* clean GaN(0001)-(2×2) with Ga adatoms, reaction NH2N(CH3)2(g) → NH2* + N(CH3)2* (dissociative adsorption; NH2 goes to the Ga rest atom and N(CH3)2 to the Ga adatom) at an adatom and the nearest rest atom (bare Ga and bare Ga), 1.05 nm² cell: RPBE//r2SCAN+rVV10 (remark: r2SCAN+rVV10 missed its lab check on barriers) E_a from the adsorbed state 0.79 eV, E_TS − E(separated reactants) 0.38 eV, energy barrier of the reverse step 2.99 eV
* α-cristobalite SiO2(101) with 4.9 single silanols per nm², reaction Ge-O-H* + TiCl4 → Ge-O-TiCl3* + HCl (next cycle's ligand exchange; following O-H* + GeCl4 → O-GeCl3* + HCl and then O-GeCl3* + H2O → O-GeCl2(OH)* + HCl and then O-GeCl2(OH)* + H2O → O-GeCl(OH)2* + HCl and then O-GeCl(OH)2* + H2O → O-Ge(OH)3* + HCl; the grafted Ge is bonded to one O of the surface), 1.63 nm² cell: rev-vdW-DF2//r2SCAN+rVV10 (remark: r2SCAN+rVV10 missed its lab check on barriers) activation energy E_a measured from the adsorbed state 0.69 eV, barrier height measured from the separated reactants 0.03 eV, E(TS) − E(adsorbed products) 0.72 eV, overall barrier height including desorption, max(E_j − E_i) over all states i and later states j 0.69 eV
* fluorinated (111) surface of bixbyite Y2O3 bearing 3.1 bridging fluorine atoms per square nanometer, etch step *YF2 + *O + HF(g) + HF(g) → *YF2-F + *O-H + HF(g) (HF splitting its H-F bond over YF2 and O, with a second HF as the proton's relay), 1.94 nm² cell: r2SCAN+rVV10 (remark: not checked against measurements; a barrierless path may exist; a higher saddle may lie on the way; no saddle was found) reaction barrier relative to the initial structure of the pathway 1.31 eV
* 4H-SiC(0001):H (1 H per top Si), etch step (*C)3Si• + CCl4(g) → (*C)3SiCl + CCl3(g) (the dangling bond taking Cl from CCl4), 0.98 nm² cell: r2SCAN+rVV10 (remark: this method missed its lab check on barriers; no saddle was found; on the hexagonally stacked one of this polytype's two terraces; semilocal DFT tends to lower or remove radicals' barriers) reaction barrier relative to the initial structure of the pathway 0.00 eV, maximum energy increase from any state to any later state along the reaction path, counting desorption 0.27 eV
* β-Si3N4(0001) with NH2 at 6.0 × 10¹⁴ cm⁻² and NH at 6.0 × 10¹⁴ cm⁻², reaction N-H* + Pt(MeCp)Me3 → N-Pt(MeCp)Me2* + CH4 (first ligand exchange), 1.50 nm² cell: r2SCAN+rVV10 (remark: this method missed its lab check on barriers) activation energy E_a measured from the adsorbed state 2.06 eV, barrier height measured from the separated reactants 1.40 eV, E(TS) − E(adsorbed products) 1.20 eV, overall barrier height including desorption, max(E_j − E_i) over all states i and later states j 2.06 eV
* otherwise clean GaAs(110) under +3.0% in-plane strain, reaction CH3* + H* → CH4(g) (recombinative desorption) at two bonded surface atoms (Ga-CH3 and As-H), 1.44 nm² cell: RPBE//r2SCAN+rVV10 (remark: r2SCAN+rVV10 missed its lab check on barriers; a higher saddle may lie on the way) energy barrier 1.53 eV, reverse activation barrier measured from the adsorbed final state 2.01 eV
* bare (110)-oriented In0.5Ga0.5As substrate, etch step *GaBr2 + HBr(g) → *GaBr2-Br + H (on 1 As), where Br is shared with In (HBr splitting its H-Br bond; once the site has reacted with 2 HBr), 1.46 nm² cell: RPBE//r2SCAN+rVV10 (remark: not checked against measurements; the alloy is an ordered stand-in; the molecule first splits at other atoms) E_a from an intermediate 0.91 eV, energy of the transition state with respect to the infinitely separated reactants 0.31 eV, back-reaction barrier from an intermediate 1.15 eV
* bare anatase TiO2(001), etch step CHF3(g) → CF2 (near the surface, with no covalent bond to it) + F (on 1 Ti) + H (on 1 O), with the surface's Ti-O parted (CHF3 breaking its C-F bond), 1.28 nm² cell: HSE06-D3(BJ)//r2SCAN+rVV10 (remark: not checked against measurements; a higher saddle may lie on the way; other bonds change too; the saddle covers only a later part of the step; the surface is metastable, as it has a lower form) E_a from the adsorbed state 0.71 eV, E_TS − E_separated reactants 0.16 eV, overall barrier (largest rise from any state to a later one) 0.71 eV